Computed values

LDA run on WMo2Se4Te2 (Cm), 2D slab, 2-layer slab (remark: doubtful) finished: electron affinity χ = 4.8 eV